DFT results

Within HISS, Ga on Zn's site next to interstitial O in InGaZnO4 (P2/m) (with its cations ordered, net spin 1 μB at charge 0 and 0 μB at charge -1) (remark: one charge is never the lowest (negative U); such values missed their lab check) is found to have a full width at half maximum of the emission band at 0 K for hole capture at charge -1 of 0.45 eV. Within DD-r2SCAN + one-dimensional multiphonon theory with HSE06 coupling, a Ga atom occupying a Zn lattice site paired with a Zn vacancy in zincite (ZnO) (net spin 2 μB at charge +1 and 1 μB at charge 0) (remark: the carrier changes its orbital on the way; from an extrapolated curve; other routes probably dominate; such values missed their lab check badly, and real capture can be far faster) is found to have a direct multiphonon-emission cross section for conduction-band electron capture at 300 K, q = +1 of 6.5e-21 cm². Within PBEsol ΔSCF on r2SCAN+rVV10 geometries, a surface Co atom (bonded to 6 Si, and to O and W of the adsorbate; 0.5 Å below the adsorbate-free surface's top heavy atom) beside reacted WOCl4 (split into Cl2OW (on Co and Si), Cl (on Si) and Cl (on Co and Si)) on clean Si-Co-Si trilayer-terminated CoSi₂(111) (coverage 0.91 per nm²) (remark: its lab check passed, but had no case like this; other products may be lower) is found to have an E_B(Co 2p3/2) − E_B(substrate Co 2p3/2) of -0.20 eV. Within r2SCAN+rVV10, the etch step (*O)3SiF + COF2(g) → (*O)2SiF2 + *OCOF (COF2 breaking the Si-O back bond) on non-crystalline SiO₂ bearing 4.1 fluorine atoms per nm² (at the Si that starts bonded to F at 1.56, O at 1.61, O at 1.62 and O at 1.64 Å, whose 1.64 Å bond breaks, 1.45 nm² cell) (remark: one patch of a glass that a learned potential made; one site of one small amorphous model; the surface is metastable, as it has a lower form; charges from the smooth valence density) is found to have a transition-state Bader charge q of the reacting oxygen atom of -1.40 e, a transition-state Bader charge q of the reacting silicon atom of 3.28 e, a transition-state Bader charge q of the reacting carbon atom of 2.24 e and a transition-state Bader charge q of the reacting fluorine atom of -0.67 e. Within optB88-vdW//rev-vdW-DF2, the reaction Si2H6* → 2 SiH3* on Co/Si-terminated CoSi(100) precovered with 1.3 iPr-amd per nm² (1.56 nm² cell, iPr-amd: N,N'-diisopropylacetamidinate) (remark: the same calculation in rev-vdW-DF2 missed its lab check on clean surfaces' barriers; the barrier may be too high, as the path starts above the reactants' lowest state; the clean surface's cell may differ in width) is found to have a difference in gas-referenced transition-state energy between the covered and clean surfaces (covered − clean) of 0.63 eV. Within LAK on r2SCAN geometries, a Zn atom (with a share of the trapped electrons; neighbours O at 2.01, 2.07 and 2.16 Å; nearest metal Zn at 2.44 Å; 1.72 Å from the defect) at an O vacancy (charge 0; the missing O was bonded to 4 Zn; nearest metals Zn at 1.5 Å, Zn at 1.7 Å, Zn at 2.4 Å, Zn at 2.9 Å and Zn at 3.0 Å) in amorphous gallium-zinc oxide (1:5 Ga:Zn) (remark: such values missed their lab check; a learned potential made the glass; includes a lasting rearrangement of the glass) is found to have a C_Q(⁶⁷Zn) of 17.6 MHz and a η_Q of 0.83. Within r2SCAN+rVV10//rev-vdW-DF2, the surface reaction Si(CH₃)(CHCH₂)* → SiCHCH₂* + CH₃* on η2 CuAl(001) (Al/Cu termination, b < c < a setting) (remark: the same calculation in rev-vdW-DF2 missed its lab check) is found to have an activation energy from the adsorbed reactant of 0.97 eV. Fe on Ga's site next to Li on Ga's site in β-Ga2O3 (C2/m) (charge 0, spin 5/2, on the Ga site with 4 O at a mean 1.84 Å and the Ga site with 6 O at a mean 2.00 Å, about C1 symmetry, nucleus: Li with 4 O at 1.81 to 2.00 Å, part of the defect, 3.27 Å from the atom with the most spin) was studied in PBEsol on HSE06 geometries (remark: not a gapped ground state in this method), where its ⁷Li Fermi contact coupling A_iso equals -0.13 MHz, its axial component b of the ⁷Li hyperfine tensor (A∥ = A_iso + 2b) equals -0.48 MHz, its nuclear quadrupole coupling constant of lithium-7 equals 0.14 MHz and its atomic spin population (Voronoi partitioning) equals 0.002 electrons. atomic H adsorbed on Ru/Si-terminated CsCl-type RuSi(110) precovered with 10.3 H per nm² (0.97 nm² cell) was studied in rev-vdW-DF2 (remark: an adsorbed state may be short-lived), where its shortest adsorbate-to-substrate H–Ru bond distance equals 1.64 Å. Within r2SCAN, a near-interface In vacancy at HfO₂ on In-terminated InAs(001) (0.2 Å into the InAs from interface 2, the lower cation-terminated (001) face of InAs against HfO2, at a site bonded to 2 As + 3 O) (remark: one site in one model; includes a wider rearrangement of the stack; the carrier is trapped on other atoms nearby; the defect moves or rebonds away from this site; not converged with the cell's size; the same calculation in HSE06 missed its lab check) is found to have an effective U for charge state 0 of -1.63 eV and an effective U for charge state -1 of 1.13 eV. the gas-phase reaction Rh(C2H5C5H4)(CO)2 + HCOOH → Rh(HCOO)(CO)₂ + C2H5C5H5 (EtCpH: 1-ethylcyclopentadiene) was studied in ωB97X-D3(BJ), where its newly formed Rh–O bond distance in product 1 equals 2.11 Å, its BO_Mayer(Rh–O) of the new bond in product 1 equals 0.84, its Hirshfeld atomic charge of rhodium in product 1 equals 0.28 e, its r_H–C (new bond in product 2) equals 1.11 Å and its Mayer bond order between the newly bonded H and C atoms in the second product equals 0.92. Within ωB97M-V//ωB97X-D3(BJ), the gas-phase dissociation Sn(hmds)(OH) → Sn(hmds) + OH (hmds: bis(trimethylsilyl)amido) (remark: not checked against measurements) is found to have a bond dissociation energy at 0 K of 4.01 eV. The reaction O-H* + O-SiH(NMe2)2* → (O)2SiH(NMe2)* + HNMe2 (later ligand exchange; following O-H* + SiH(NMe2)3 → O-SiH(NMe2)2* + HNMe2; the grafted Si is bonded to one O of the surface) on dimerized silicon (100)-(2×1) whose dimers each carry one hydrogen atom and one OH group, the latter always on the same side of the row (1.18 nm² cell) was studied in r2SCAN+rVV10, where its change in outward dipole moment per cell from the initial surface to the transition state equals 0.54 e Å, its net charge on the reacting O atom from Hirshfeld population analysis of the transition state equals -0.39 e, its net charge on the reacting H atom from Hirshfeld population analysis of the transition state equals 0.11 e, its net charge on the reacting Si atom from Hirshfeld population analysis of the transition state equals 0.46 e and its net charge on the reacting N atom from Hirshfeld population analysis of the transition state equals -0.05 e. Within r2SCAN+rVV10 on rescaled rev-vdW-DF2 geometries, Hf in place of one Mo atom 5.2 Å below the Mo(111) surface (remark: the same calculation in rev-vdW-DF2 missed its lab check on pure metals) is found to have a Hf-for-Mo substitution energy vs. solid hafnium and molybdenum of -0.12 eV. Within PBEsol, NiFe (P4/mmm) (L10 structure) is found to have a Bader charge of Fe on the site with 4 Fe and 8 Ni neighbors of 0.24 e, a Bader charge of Ni on the site with 4 Ni and 8 Fe neighbors of -0.24 e, a local magnetic moment on Fe of 2.52 μB and a local magnetic moment on Ni of 0.68 μB. Within r2SCAN on r2SCAN+rVV10 geometries, reacted HBr (split into Br (on Si) and H (on C)) on bare 4H-SiC(11-20) (coverage 0.93 per nm²) (remark: other products may be lower) is found to have a vacuum level with the adsorbate relative to that of the adsorbate-free surface of 0.13 eV. polar orthorhombic (Pca21) ZrO2 with Nd on 6.25% of the cation sites and compensating vacancies on 1.56% of the O sites ((111) film at +2% biaxial strain, one quasi-random Zr30Nd2O63 cell) was studied in r2SCAN (remark: not checked against measurements), where its cell parameter a equals 5.353 Å, its unit-cell edge b equals 5.140 Å and its unit-cell edge c equals 5.166 Å. The reaction SiH3(NiPr2) → SiH3* + NiPr2* (dissociative adsorption) on rutile TiO₂ (110) with no adsorbates (1.15 nm² cell) was studied in rev-vdW-DF2//r2SCAN+rVV10 (remark: r2SCAN+rVV10 missed its lab check on barriers; sensitive to the slab's thickness), where its activation barrier from the adsorbed state equals 1.02 eV, its apparent activation energy (TS relative to the separated reactants) equals 0.13 eV, its reverse reaction barrier equals 1.54 eV and its energetic span δE, max(E_j − E_i) with state j after state i equals 1.02 eV. Within r2SCAN, non-centrosymmetric orthorhombic Pca21 HfO₂ with S on 3.12% of the anion positions (stress-free, Hf32O62S2 cell, uniform polarization reversal with oxygen crossing the cation planes, through Pbcm) (remark: not checked against measurements) is found to have a ferroelectric switching barrier of 128.5 meV per formula unit, an energy difference between the reversed and initial states at fixed dopant positions of 0.1 meV per formula unit and a spontaneous polarisation along c, taken as half the switched charge of 62.6 μC cm⁻². A Zn atom (neighbours O at 1.84, 1.88 and 1.92 Å; nearest metal Zn at 2.71 Å; 2.68 Å from the defect) at an O vacancy (charge +2; the missing O was bonded to 1 In and 3 Zn; nearest metals Zn at 1.8 Å, Zn at 2.0 Å, In at 2.7 Å, Zn at 2.7 Å and In at 3.3 Å) in amorphous In-Zn oxide (In:Zn = 2:1) was studied in r2SCAN (remark: such values missed their lab check; a learned potential made the glass), where its C_Q(⁶⁷Zn) equals 52.9 MHz and its η_Q equals 0.38. Within optB88-vdW on rev-vdW-DF2 geometries, an ordered monolayer of the carboxylic acid C7HF5O2 (R-COOH → RCOO* + H*, R = pentafluorophenyl, H* on a surface anion) on uncoated AlN(10-10) substrate (4.32 molecules per nm², 2 per cell) (remark: this kind of calculation missed its lab check; such changes were mostly too negative) is found to have a work function change upon coating (vacuum level shift, no band bending) of 0.39 eV. Within r2SCAN, interstitial Ni in zinc-blende ZnS (F-43m) (in the lowest form on its migration path) (remark: not checked against measurements) is found to have a V_rel (q = 0) of 7.0 Å^3. The etch step (*N)2(*NH)Si(OH) + H2O(g) → (*N)(*NH)Si(OH)2 + *NH (H2O breaking the Si-N back bond (to *N), with a neighbouring group of the surface as the proton's relay) on amorphous Si₃N₄ substrate covered with NH₂ at 4.3 per nm² and NH at 4.3 per nm² (at the Si that starts bonded to O at 1.64, N at 1.71, N at 1.79 and N at 1.86 Å, whose 1.86 Å bond breaks, 1.16 nm² cell) was studied in HSE06-D3(BJ)//r2SCAN+rVV10 (remark: its edge-sharing tetrahedra may be unusually reactive; one patch of a glass that a learned potential made; one site of one small amorphous model; the surface is metastable, as it has a lower form), where its theoretical gap between the highest occupied and lowest unoccupied levels of the thin slab with adsorbed products, including surface states equals 4.52 eV. Within HSE06 on r2SCAN geometries, Zn₂SnO₄ (P₄₁₂₂), with 12.5% of Zn replaced by Mo (3.1 × 10^21 cm^-3) (periodic array of neutral dopants, site beside 6 O, at the undoped r2SCAN lattice, no spin-orbit coupling) (remark: not checked against measurements; the Fermi level is uncertain) is found to have a Fermi energy E_F above the conduction-band minimum (CBM) of 1.902 eV.